Calculated properties

the reaction HCl* → Cl* + H* on Mo(110) precovered with 5.3 Cl per nm², 1.12 nm² cell / rev-vdW-DF2 (remark: this method missed its lab check on clean surfaces' barriers; the layer rearranges into a higher form than its reference, and a lower one may exist; the saddle is mainly another motion than the bond's breaking) / reverse activation barrier from the separately adsorbed products: 2.09 eV